Calculated properties

HSE12s gives hexagonal Ru7B3 [P6_3mc] an average DOS within approximately ±0.4 eV of the Fermi level of 0.627 states/eV per atom.

DFT (PBEsol) predicts that a (001) film of calcium fluorotitanate (t ≈ 8 Å, outermost F atoms replaced with H) has an EA of 4.32 eV.

DFT (r2SCAN) gives tetragonal ordered Sc0.5Al0.5N(100) surface [P4/nmm] (film thickness 12.3 Å) a surface formation energy of 2.60 J m-2.

DFT (PBEsol) gives Ir substituting for W in hP12-WB2 [P63/mmc] (1 in 16) an average DOS within approximately ±0.4 eV of the Fermi level of 0.273 states/eV per atom.

DFT (r2SCAN) gives orthorhombic BiInAg(001) surface [Immm] (film thickness 11.7 Å) a surface formation energy of 0.61 J m-2.

DFT-LDA predicts that rutile ruthenia has an average DOS within approximately ±0.4 eV of the Fermi level of 0.696 states/eV per atom.

DFT (PBEsol) gives tetragonal In5CP4 [I4/m] a cell volume per atom of 18.9 A^3/atom.

DFT-LDA predicts that trigonal CoIr [P-3m1] has a calculated energy gap of 0.00 eV.

HISS predicts that a substitutional Se impurity at the S site (site 6 of 6) in trigonal Sn2Pb3MgS6 [P3m1] (1-in-18 replacement) (remark: doubtful: the cells may differ in a second way, such as a distortion that only some of them made, so their differences needn't come from the stated change) has a calculated max. energy gap near E_F of 1.311 eV and a calculated E_gap (HOMO-LUMO) of 1.311 eV.

SCAN+rVV10 predicts that tetragonal SnMoTi(110) surface [I4/mmm] (film thickness 8.9 Å) has a work function Φ of 4.57 eV.

hybrid DFT (HSE06) gives orthorhombic In2Ba3Ge2(100) surface [Immm] (film thickness 8.9 Å) a work function Φ of 3.01 eV.

optPBE-vdW predicts that cubic Sn7Ni3 [Im-3m] (remark: doubtful) has an average DOS within approximately ±0.4 eV of the Fermi level of 0.504 states/eV per atom.

DFT (r2SCAN) predicts that orthorhombic IrPdTe3 [Cmc2_1] has a cell volume per atom of 23.5 A^3/atom.

DFT (PBEsol) predicts that triclinic IrRu5Nb4(001) surface [P-1] (film thickness 12.2 Å) has a work function Φ of 4.12 eV.

HSE06+D3(BJ) gives a sheet of monoclinic Sn3Ti2S4Se6 [Cm] (number of layers: 1) a calculated minimum direct band gap of 1.314 eV.

DFT-LDA predicts that tetragonal ordered MgTe0.5Se0.5 [P4/mmm] has a median of the optical transition energies of 4.623 eV.

DFT-LDA predicts that cubic ZnAuPdSc(110) surface [F-43m] (film thickness 9.0 Å) has a work function Φ of 4.08 eV.

DFT (PBEsol) predicts that TiNbNi [Ima2] has a Debye temperature (elastic) of 347.3 K.

DFT-LDA gives rhombohedral ordered AlP0.5As0.5 [R-3m] an average DOS within approximately ±0.4 eV of the Fermi level of 0.327 states/eV per atom.

DFT (PBEsol) predicts that a neutral Al monovacancy (next to 4 N) in monoclinic Al4Ga4N5As3 [Cm] (cell size N_atoms = 32) (remark: doubtful: a label or description may not fit the structure that was computed) has an average outward movement of the atoms coordinating the defect site of 0.345 angstrom.

MACE-MPA-0 (machine-learned potential) gives a neutral Nb monovacancy (16-fold site) in monoclinic Nb4Ta2Si5 [C2/c] (44 atoms per supercell, pure elements as reference) a defect formation energy of 2.89 eV.

r²SCAN+SOC predicts that tetragonal Ir8Nb(110) surface [I4/mmm] (film thickness 5.8 Å) (remark: doubtful: it includes the strain energy of another functional's geometry) has a surface formation energy of 2.94 J m-2.

DFT (r2SCAN) predicts that monoclinic Ga8Cu3Ge4 [C2] has an average DOS within approximately ±0.4 eV of the Fermi level of 0.277 states/eV per atom and a formation energy referenced to the P3121 phases of CuGe4 and CuGa4 of -44.03 meV atom⁻¹.

DFT-LDA predicts that a (010) film of Pb2FeLiO6 (thickness ≈ 8 Å, indices referred to the ordered cell, Zr substituted for the outermost Pb) has a work function Φ of 5.28 eV.

hybrid DFT (HSE06) predicts that tetragonal AgMgSr6(100) surface [I4/mmm] (film thickness 8.6 Å) has a calculated energy gap of 0.00 eV.

hybrid DFT (HSE06) predicts that orthorhombic Ir3Ru2NiBa3Sb6 [F222] has a calculated energy gap of 0.00 eV.

DFT (r2SCAN) gives a neutral Ag monovacancy (next to 11 Ag and 1 Pd) in tetragonal Ag8Pd [I4/mmm] (cell size N_atoms = 27) an average outward movement of the atoms coordinating the defect site of -0.029 angstrom and a max. displacement of host atoms of 0.054 angstrom.

DFT (r2SCAN) predicts that orthorhombic PtPdRb2O4 [Amm2] has a cell volume per atom of 21.5 A^3/atom.

DFT (r2SCAN) gives a substitutional Zr atom (16-fold site) in hexagonal elemental tantalum [P6_3/mmc] (1-in-36 replacement) an average DOS within approximately ±0.4 eV of the Fermi level of 0.800 states/eV per atom.

hybrid DFT (HSE06) predicts that a neutral Pd vacancy (next to 4 Pd and 8 Pt) in IrPt4Pd3 [C2/m] (32-atom cell) has an average DOS within approximately ±0.4 eV of the Fermi level of 0.979 states/eV per atom.

DFT-LDA gives orthorhombic Zn2Mg6S3O2SeTe2 [Pmm2] (remark: doubtful: it includes the strain energy of another functional's geometry) a formation energy referenced to the Pmm2 phases of Zn8S3O2SeTe2 and Mg8S3O2SeTe2 of 69.83 meV atom⁻¹.

DFT (r2SCAN) predicts that 2H-aluminum monophosphide(11-20) surface (film thickness 15.4 Å) has an EA of 3.70 eV.